MoReTe$_{4}$ [P$\bar{6}$m2] by rev-vdW-DF2 -> density 8.606 g/cm³, mean distance to the nearest neighbour 2.719 Å, lattice constant a 3.587 Å, lattice constant c 13.72 Å, mean distance from the Te site to its 3 nearest neighbours 2.719 Å
Ag2ZnS2 [P21/c] by PBEsol -> density 6.218 g/cm³, mean distance to the nearest neighbour 2.292 Å, lattice constant a 3.977 Å, lattice constant b 7.508 Å, lattice constant c 6.658 Å, β of the conventional cell 111.9 °